First-principles data

crystal  space group  theory  ΔH$_{f}$ [eV atom⁻¹]
LaRhAl$_{4}$  #51  r²SCAN  -0.73